Computed values

Calculations on Bi₂MgSn (space group P4/mmm) with DFT-PBEsol yield a ΔH_f of -0.04 eV per atom.